Calculated properties

* B1 ZnS: LDA (remark: doubtful: it includes the strain energy of another functional's geometry) energy relative to the R3m (form 1) structure 274.3 meV/atom